Simulation summary

niningerite (magnesium sulphide), (110) facet, 20.1 Å thick film by r2SCAN meta-GGA -> computed band gap E_g 2.34 eV